Calculated properties

Within DFT-LDA, 2H-copper(I) gallium oxide (biaxially strained by +1% in the (112̄0) plane) is found to have a strain normal to the (11-20) plane of -0.791 %.
Within GGA-PBEsol, FeCo₂Pd (Pmmm) is found to have a net magnetic moment of 1.58 μB/atom.